Task: estimate the PBEsol result for cubic Sr₂AgZn in Fm3̄m, no. 225.
Answer: elastic Debye temperature 200.5 K

Task: estimate the PBEsol result for rhombohedral Sc₂In₂YN₅ in R3m, no. 160.
Answer: elastic Debye temperature 584.0 K

Q: What does PET-OMAD-S (machine-learned potential) give for orthorhombic ordered AlAs₀.₈Sb₀.₂ in Imm2, no. 44?
A: The elastic Debye temperature is 343.1 K.

Task: estimate the r2SCAN result for triclinic Ta₂HfNbC₂ in P1̄, no. 2.
Answer: elastic Debye temperature 395.2 K

Task: estimate the PET-OMat-S (machine-learned potential) result for monoclinic B₅P₂AsBi₂ in C2, no. 5.
Answer: elastic Debye temperature 504.8 K

Q: What does PBEsol give for YOF in Pnma?
A: The elastic Debye temperature is 430.8 K.

Q: What does PBEsol give for rhombohedral GaPTe₂ in R3̄m, no. 166?
A: The elastic Debye temperature is 268.6 K.

Task: estimate the BEEF-vdW result for trigonal SrZnO₂ in P3₁21, no. 152.
Answer: elastic Debye temperature 318.8 K